{"formula": "C3H3LiMnO6", "sg": "P2_13, #198", "xc": "r2SCAN+U+rVV10", "average Bader charge of Li [e]": 0.92, "average Bader charge of Mn [e]": 1.61, "average Bader charge of H [e]": 0.04, "average Bader charge of C [e]": 1.74, "average Bader charge of O [e]": -1.31}
{"formula": "FeNi9Cu2", "sg": "P4/mmm, #123", "xc": "r2SCAN meta-GGA", "average Bader charge of Fe [e]": 0.53, "average Bader charge of Ni [e]": -0.07, "average Bader charge of Cu [e]": 0.04}
{"formula": "CsNaHgCl4", "sg": "P21/m", "xc": "r2SCAN+rVV10", "average Bader charge of Cs [e]": 0.88, "average Bader charge of Na [e]": 0.88, "average Bader charge of Hg [e]": 0.84, "average Bader charge of Cl [e]": -0.65}
{"formula": "Ho2Ge2O7", "sg": "P41212", "xc": "r2SCAN meta-GGA", "average Bader charge of Ho [e]": 2.26, "average Bader charge of Ge [e]": 2.48, "average Bader charge of O [e]": -1.35}
{"formula": "Cu12Zn3Si", "sg": "P4/mmm", "xc": "r2SCAN meta-GGA", "average Bader charge of Cu [e]": -0.06, "average Bader charge of Zn [e]": 0.23, "average Bader charge of Si [e]": 0.04}
{"formula": "LaYAu2", "sg": "P4/mmm, #123", "xc": "r2SCAN meta-GGA", "average Bader charge of La [e]": 1.44, "average Bader charge of Y [e]": 1.75, "average Bader charge of Au [e]": -1.60}
{"formula": "C15H15BrN2O3", "sg": "P-1, #2", "xc": "r2SCAN+rVV10", "average Bader charge of C [e]": 0.35, "average Bader charge of H [e]": 0.07, "average Bader charge of O [e]": -1.23, "average Bader charge of N [e]": -1.29, "average Bader charge of Br [e]": -0.07}
{"formula": "SrMgAu2Al2", "sg": "P-3m1", "xc": "r2SCAN meta-GGA", "average Bader charge of Sr [e]": 1.43, "average Bader charge of Mg [e]": 1.60, "average Bader charge of Au [e]": -2.74, "average Bader charge of Al [e]": 1.22}